First-principles data

BiSc3S6 (space group P21/m), (2 0 -1) face by band alignment in G0W0 (on r2SCAN's bands) (remark: about 0.8 eV less on a face of like energy) -> G0W0 electron injection barrier from Si at the most stable facet 0.85 eV